Calculated properties

We ran r²SCAN on Hf₅Ga₃B [P6₃/mcm, No. 193] and found that its size of the B NMR quadrupolar coupling C_Q is 0.774 MHz and its max. NQR freq. (B) is 0.387 MHz.
When Cs2RbNbTe4 [I-42m] is calculated with r2SCAN+rVV10, the size of the Rb NMR quadrupolar coupling C_Q is 18.2 MHz, the max. NQR freq. (Rb) is 9.11 MHz, the principal component of the electric field gradient at the niobium site is 0.156 ×10²¹ V/m², the quadrupole asymmetry parameter for niobium is 0.00, the size of the Nb NMR quadrupolar coupling C_Q is 1.21 MHz and the max. NQR freq. (Nb) is 0.201 MHz.
We ran r²SCAN on HfTi₂P [Cmcm, No. 63] and found that its size of the Ti NMR quadrupolar coupling C_Q is 10.9 MHz, its max. NQR freq. (Ti) is 2.16 MHz, its principal component of the electric field gradient at the phosphorus site is 1.27 ×10²¹ V/m² and its quadrupole asymmetry parameter for phosphorus is 0.66.
We ran r²SCAN on RbCoPu₂S₄ [Cmcm, No. 63] and found that its size of the Co NMR quadrupolar coupling C_Q is 13.7 MHz and its max. NQR freq. (Co) is 2.84 MHz.
When K₃Sc₂InTe₆ [C2/m, No. 12] is calculated with r2SCAN+rVV10, the size of the In NMR quadrupolar coupling C_Q is 14.0 MHz and the max. NQR freq. (In) is 2.34 MHz.
When HfZnGa [P6̄m2, No. 187] is calculated with r²SCAN, the size of the Zn NMR quadrupolar coupling C_Q is 5.19 MHz, the max. NQR freq. (Zn) is 1.56 MHz, the principal component of the electric field gradient at the gallium site is 5.58 ×10²¹ V/m², the quadrupole asymmetry parameter for gallium is 0.00, the size of the Ga NMR quadrupolar coupling C_Q is 23.1 MHz and the max. NQR freq. (Ga) is 11.5 MHz.
We ran r2SCAN+rVV10 on TlCaBiI₆ [P312, No. 149] and found that its size of the I NMR quadrupolar coupling C_Q is 566 MHz and its max. NQR freq. (I) is 160 MHz.
When BiInCl₆ [C2, No. 5] is calculated with r2SCAN+rVV10, the size of the In NMR quadrupolar coupling C_Q is 16.3 MHz and the max. NQR freq. (In) is 2.64 MHz.
When LaZrS₃ [Cmcm, No. 63] is calculated with r²SCAN, the size of the Zr NMR quadrupolar coupling C_Q is 11.6 MHz and the max. NQR freq. (Zr) is 3.40 MHz.
When Pd₃CuZn [Cmcm, No. 63] is calculated with r²SCAN, the size of the Zn NMR quadrupolar coupling C_Q is 0.863 MHz and the max. NQR freq. (Zn) is 0.244 MHz.
We ran r²SCAN on TaVPd4 [Pmmm] and found that its size of the V NMR quadrupolar coupling C_Q is 2.76 MHz and its max. NQR freq. (V) is 0.558 MHz.
We ran r2SCAN+U on Bi2CuTiO6 [P21/c] and found that its size of the Cu NMR quadrupolar coupling C_Q is 96.0 MHz, its max. NQR freq. (Cu) is 48.1 MHz, its principal component of the electric field gradient at the titanium site is -2.64 ×10²¹ V/m², its quadrupole asymmetry parameter for titanium is 0.34, its size of the Ti NMR quadrupolar coupling C_Q is 15.8 MHz and its max. NQR freq. (Ti) is 3.34 MHz.
We ran r²SCAN on ScRuAl [Pnma, No. 62] and found that its size of the Ru NMR quadrupolar coupling C_Q is 69.9 MHz, its max. NQR freq. (Ru) is 20.6 MHz, its principal component of the electric field gradient at the aluminum site is -1.57 ×10²¹ V/m², its quadrupole asymmetry parameter for aluminum is 0.08, its size of the Al NMR quadrupolar coupling C_Q is 5.56 MHz and its max. NQR freq. (Al) is 1.67 MHz.
When NaLaSeS [R3m, No. 160] is calculated with r2SCAN+rVV10, the size of the La NMR quadrupolar coupling C_Q is 21.6 MHz, the max. NQR freq. (La) is 4.63 MHz, the principal component of the electric field gradient at the selenium site is 0.58 ×10²¹ V/m², the quadrupole asymmetry parameter for selenium is 0.00, the principal component of the electric field gradient at the sulfur site is -0.22 ×10²¹ V/m² and the quadrupole asymmetry parameter for sulfur is 0.00.
When FeSeS [P2₁3, No. 198] is calculated with r²SCAN, the size of the S NMR quadrupolar coupling C_Q is 23.7 MHz and the max. NQR freq. (S) is 11.9 MHz.
We ran r2SCAN+rVV10 on BaAcO₂Br [I4mm, No. 107] and found that its size of the Br NMR quadrupolar coupling C_Q is 31.2 MHz and its max. NQR freq. (Br) is 15.6 MHz.
When CsNa₂SbCl₆ [R3, No. 146] is calculated with r2SCAN+rVV10, the size of the Sb NMR quadrupolar coupling C_Q is 59.5 MHz and the max. NQR freq. (Sb) is 17.8 MHz.
When Tl₂SeCl₂F₄ [I4/mmm, No. 139] is calculated with r²SCAN, the size of the Cl NMR quadrupolar coupling C_Q is 32.2 MHz, the max. NQR freq. (Cl) is 16.1 MHz, the principal component of the electric field gradient at the fluorine site is 12.6 ×10²¹ V/m² and the quadrupole asymmetry parameter for fluorine is 0.09.
When Cs5Au2HCl [Cmcm] is calculated with r2SCAN+rVV10, the size of the Cl NMR quadrupolar coupling C_Q is 1.74 MHz and the max. NQR freq. (Cl) is 0.872 MHz.
When CsBa₂Mn₂H₁₁ [I4/mmm, No. 139] is calculated with r²SCAN, the size of the Ba NMR quadrupolar coupling C_Q is 10.1 MHz, the max. NQR freq. (Ba) is 5.04 MHz, the principal component of the electric field gradient at the manganese site is 2.90 ×10²¹ V/m², the quadrupole asymmetry parameter for manganese is 0.00, the size of the Mn NMR quadrupolar coupling C_Q is 23.1 MHz and the max. NQR freq. (Mn) is 6.94 MHz.
When SrAl₂Sb₂O₇ [R32, No. 155] is calculated with r²SCAN, the size of the Al NMR quadrupolar coupling C_Q is 1.62 MHz, the max. NQR freq. (Al) is 0.487 MHz, the principal component of the electric field gradient at the antimony site is -34.6 ×10²¹ V/m², the quadrupole asymmetry parameter for antimony is 0.00, the size of the Sb NMR quadrupolar coupling C_Q is 454 MHz and the max. NQR freq. (Sb) is 136 MHz.
When HfZrAg3 [P4/nmm] is calculated with r²SCAN, the size of the Zr NMR quadrupolar coupling C_Q is 20.9 MHz and the max. NQR freq. (Zr) is 6.26 MHz.
We ran r²SCAN on Ca₅N₂S₂ [C2/m, No. 12] and found that its size of the S NMR quadrupolar coupling C_Q is 4.74 MHz and its max. NQR freq. (S) is 2.37 MHz.
When CeTcAsN [P4/nmm] is calculated with r²SCAN, the size of the As NMR quadrupolar coupling C_Q is 29.8 MHz, the max. NQR freq. (As) is 14.9 MHz, the principal component of the electric field gradient at the nitrogen site is 0.57 ×10²¹ V/m², the quadrupole asymmetry parameter for nitrogen is 0.00, the size of the N NMR quadrupolar coupling C_Q is 0.281 MHz and the max. NQR freq. (N) is 0.211 MHz.
We ran r²SCAN on Zr₄NiCuP₂ [Pm, No. 6] and found that its size of the Cu NMR quadrupolar coupling C_Q is 15.1 MHz and its max. NQR freq. (Cu) is 7.88 MHz.
We ran r²SCAN on SrMgZn₂Ga [Imm2, No. 44] and found that its size of the Mg NMR quadrupolar coupling C_Q is 2.60 MHz, its max. NQR freq. (Mg) is 0.769 MHz, its principal component of the electric field gradient at the gallium site is -2.03 ×10²¹ V/m², its quadrupole asymmetry parameter for gallium is 0.83, its size of the Ga NMR quadrupolar coupling C_Q is 8.40 MHz and its max. NQR freq. (Ga) is 4.66 MHz.
We ran r²SCAN on Ni₃S₂ (trinickel disulfide) [R32, No. 155] and found that its size of the S NMR quadrupolar coupling C_Q is 1.67 MHz and its max. NQR freq. (S) is 0.833 MHz.
We ran r²SCAN on CaCu2Ga2 [I4/mmm] and found that its size of the Cu NMR quadrupolar coupling C_Q is 5.56 MHz, its max. NQR freq. (Cu) is 2.78 MHz, its principal component of the electric field gradient at the gallium site is 2.89 ×10²¹ V/m², its quadrupole asymmetry parameter for gallium is 0.00, its size of the Ga NMR quadrupolar coupling C_Q is 12.0 MHz and its max. NQR freq. (Ga) is 5.98 MHz.
When MnNi₂InN [P4/mmm, No. 123] is calculated with r²SCAN, the size of the Ni NMR quadrupolar coupling C_Q is 5.29 MHz, the max. NQR freq. (Ni) is 2.65 MHz, the principal component of the electric field gradient at the indium site is 3.86 ×10²¹ V/m², the quadrupole asymmetry parameter for indium is 0.00, the size of the In NMR quadrupolar coupling C_Q is 72.1 MHz and the max. NQR freq. (In) is 12.0 MHz.
When BaPb₂(BO₃)₂ [P3̄, No. 147] is calculated with r2SCAN+rVV10, the size of the O NMR quadrupolar coupling C_Q is 4.06 MHz and the max. NQR freq. (O) is 1.08 MHz.
When Sr₂PdAg₃Ga₄ [P4̄m2, No. 115] is calculated with r²SCAN, the size of the Pd NMR quadrupolar coupling C_Q is 65.2 MHz and the max. NQR freq. (Pd) is 19.6 MHz.
We ran r²SCAN on BaBiO₂(NO₃) [Cm, No. 8] and found that its size of the Bi NMR quadrupolar coupling C_Q is 408 MHz and its max. NQR freq. (Bi) is 67.1 MHz.